Calculated properties

## Hf2ZrTi2N5(010) (space group Imm2, orthorhombic), 8.8 Å film
PET-OMat-S (machine-learned potential) results
surface energy: 1.08 J/m2

## ordered Hf0.5Ti0.5N(110) (space group P4/mmm, tetragonal), 4.4 Å film
DFT-PBEsol results
work function: 2.69 eV

## ordered Ga0.5Al0.5Sb(11-20) (space group R3m, rhombohedral), 13.2 Å film
DFT-PBE results
mean distance to the nearest neighbour: 2.680 Å
distance between the film's outermost nuclei: 11.57 Å
shortest distance between two atoms: 2.662 Å

## PdNiGeSi (space group Pm, monoclinic)
DFT-PBEsol results
density of states within about 0.4 eV of the Fermi level: 0.291 states/eV per atom

## ordered Ge0.5Si0.5O2(010) (space group P2_12_12, orthorhombic), 7.0 Å film
HSE06@PBE results
electron affinity: 4.00 eV

## thiospinel iron diindium tetrasulfide
DFT-PBE results
net moment: 0.57 μB/atom

## Si3C (space group P-4m2, tetragonal), under +1.2% of biaxial strain in the (001) plane
r2SCAN+rVV10 results
density of states within about 0.4 eV of the Fermi level: 0.097 states/eV per atom

## rocksalt zirconium(III) nitride (space group Fm-3m, cubic), F atom occupying a N lattice site, 1 in 16
DFT-PBE results
lattice constant a: 4.604 Å
mean distance from the doped site to its 6 nearest neighbours: 2.489 Å
change in volume per atom: 1.283 %